Calculated properties

crystal  space group  case  method  result
Y2HfGeO7  Cm  at 5 GPa  DFT (PBE)  mean atomic volume 12 Å³ per atom
monoclinic ordered Sc0.5In0.25Al0.25N  C2/m, #12  under uniaxial strain of +2.4% in the [100] direction  DFT (PBEsol)  mean atomic volume 11 Å³ per atom
tetragonal Li2ZnSnSe4  I-4, #82  (001)-plane biaxial strain: -1%  DFT (PBEsol)  electron effective mass m* 0.23 m0
tetragonal MgSn3O4  P4mm, #99  at 2 GPa  PBE+D3(BJ)  unit cell dimension a 3.853 Å; lattice constant c 8.730 Å; ρ_calc 5.694 g/cm^3; average nearest-neighbor distance ⟨d_NN⟩ 2.137 Å; shortest Mg–neighbor distance in the first coordination shell 1.975 Å; distance from Mg to its farthest first-shell neighbor 1.975 Å